{"compound": "a-InGaZnO₄ cooled at a rate of 3 × 10¹² K/s", "system": "metal with a share of the trapped electrons at an O vacancy holding one H (charge -1; with two electrons trapped on metals)", "method": "HSE06 on r2SCAN geometries", "remark": "such values missed their lab check, which had only other elements; a learned potential made the glass; some sites may ionize in a larger cell; some sites include a lasting rearrangement of the glass; most sites are probably less stable than at charge +1", "4-site mean of the magnitude of C_Q = eQV_zz/h for In-115 bound to 5 O [MHz]": 200}